Computed values

Crystal, Case, Functional, Remark, "Overall reaction energy, separated reactants to separated products [eV]"
amorphous HfO2 with 6.7 OH per nm², "reaction [C4H9S]* + LaCp3 → C5H5* + [C4H9S]La(C5H5)2 (LaCp3 = tris(cyclopentadienyl)lanthanum) at a full inhibitor layer of butanethiol (bound by BuSH + OH* → C4H9S* + H2O; 3.3 per nm²), less one molecule per cell,, 1.19 nm² cell", optB88-vdW//r²SCAN+rVV10, not checked against measurements; one patch of a glass that a learned potential made, 2.06